DFT results

[r2SCAN] amorphous gallium zinc oxide with an atomic Ga:Zn ratio of 1:1, Ga atom (bonded to 5 O; 2.82 Å from the defect) at an O vacancy holding one H (charge -1; as H on metal; the missing O was bonded to 3 Ga; nearest metals Ga at 1.8 Å, Ga at 1.9 Å, Ga at 2.3 Å, Zn at 3.1 Å and Zn at 3.2 Å) (remark: not checked against measurements; a learned potential made the glass; metals trap two of the electrons, and in HSE06 such forms are almost never as stable as charge +1; without the cell's charged background, about 0.2 eV higher per unit of positive charge; with the core hole its sign may differ): initial-state Ga 1s core-level binding energy shift relative to the Ga average in the defect-free film = 0.06 eV, initial-state Ga 1s core-level binding energy shift relative to the same atom in the defect-free structure = -0.02 eV
[r²SCAN+rVV10] hexafluoroacetylacetone (enol) adsorbed on fluorinated monoclinic HfO2(-111), with 18.3 F per nm², non-dissociative adsorption, θ = 0.76 nm⁻² (remark: the surface is metastable, as it has a lower form; a bond of the surface opens): shortest adsorbate–surface O–Hf distance = 2.29 Å, smallest H-acceptor separation among adsorbate-donated O-H···F hydrogen bonds = 1.71 Å, largest O-H bond length change upon adsorption = -0.025 Å, maximum change in C–C bond length upon adsorption = -0.022 Å, largest C-O bond length change upon adsorption = 0.017 Å
[r²SCAN with half a core hole] low-density non-crystalline InGaZnO4 (mass density 4.75 g/cm³), O atom (neighbours Ga at 1.82 Å (which has 3 O), Zn at 1.94 Å (4 O), In at 2.07 Å (5 O); 2.84 Å from the defect) at an O vacancy (charge 0; the missing O was bonded to 2 In and 1 Ga; nearest metals In at 1.7 Å, Ga at 1.7 Å, In at 1.8 Å, Zn at 3.4 Å and In at 3.8 Å), 1 eV smearing, energy calibration from the experimental ZnO peak position (remark: not checked against measurements; a learned potential made the glass): maximum cross-section σ_max of the 1st of 2 O K-edge absorption peaks = 1.15 Mb, X-ray absorption cross-section σ at the 2nd of 2 O K-edge peaks = 0.59 Mb
[r²SCAN+rVV10] ScF3(100) surface at its five-coordinated site, reaction Sc* + 3 F* + CH3OH(g) → Sc vacancy + ScF2(OCH3)(g) + HF(g) at a top Sc atom (originally bonded to 5 F), 1.62 nm² surface cell (remark: this method missed its lab check on which materials etch; the vacancy's form may be peculiar to r2SCAN+rVV10): ΔE_overall per atom removed = 5.91 eV
[RPBE] supported copper cluster of 6 atoms on uncovered CoSi2(111) (Si-Co-Si trilayer-terminated), lowest-energy isomer identified, without surface reaction (remark: the same calculation in r2SCAN+rVV10 missed its lab check; a larger cell may hold a lower, longer shape): E_detach (one atom to an isolated adatom) = -0.35 eV
[DD-PBE0 on HSE06 geometries] C (Fd-3m), vacancy of C next to interstitial H, charge -2, spin 1/2, about Cs symmetry, nucleus: C with 4 C at 1.48 to 1.55 Å, 1.48 Å from the atom with the most spin, mean of 2 alike, the lower in isotropic coupling's size of 2 such: A_iso(¹³C) = -13.3 MHz, dipolar ¹³C hyperfine coupling constant T (A∥ = a_iso + 2T) = 0.90 MHz, local spin population from Voronoi analysis = -0.003 electrons
[optB88-vdW//rev-vdW-DF2] CH3C(CH3)NH adsorbed on CoSi(100) exposing both Co and Si atoms (remark: the same calculation in rev-vdW-DF2 missed its lab check): ΔE_ads (negative for stable adsorption) = -1.72 eV, formation energy referenced to gas-phase CH4, NH3 and H2 = 1.37 eV
[RPBE//rev-vdW-DF2] elementary step SiCl3F* → SiCl2F* + Cl* at the Ni/Si-terminated (111) surface of NiSi: apparent activation energy relative to the gas-phase reactant = 0.97 eV
[RPBE ΔSCF on r²SCAN+rVV10 geometries] Mo(110), with half a layer of O in threefold hollows (2×1), C atom (in C4H10Ga; bonded to 3 H and C; one of 2 alike) of reacted GaEt3 (split into C4H10Ga (on O) and C2H5 (on Mo)), coverage 0.89 per nm² (remark: its lab check passed, but had no case like this; other products may be lower; the hole is probably overscreened in this small cell): BE(C 1s) relative to the Fermi edge with single-line experimental calibration = 285.00 eV
[rev-vdW-DF2] N substituting for one Al atom at a depth of 5.8 Å in Al-terminated RuAl(100), structural relaxation displaces nitrogen from the site (remark: this method missed its lab check on pure metals): substitutional incorporation energy (N source: gaseous NH3 minus 3/2 H2, Al sink: crystalline Al) = 4.55 eV
[LAK on r²SCAN geometries] amorphous InGaZnO_x (In/Ga/Zn molar ratio 10/1/1), O atom (bonded to 3 In and 1 Zn; 3.53 Å from the defect) at interstitial H (charge -1; as H on metal; nearest metals In at 1.9 Å, In at 2.2 Å, In at 2.6 Å, In at 3.2 Å and In at 3.3 Å) (remark: such values missed their lab check; a learned potential made the glass; usually not the lowest form at this charge): ¹⁷O quadrupolar coupling constant C_Q = -2.66 MHz
[r2SCAN] single Ru vacancy at the surface of an hcp Ru(10-11) slab, in a larger cell of 144 sites, ideal cut, lowest-energy termination (remark: not checked against measurements; may include the magnetism of the slab's underside; uses lower magnetic states in which it wasn't relaxed): formation energy referenced to the bulk = 1.18 eV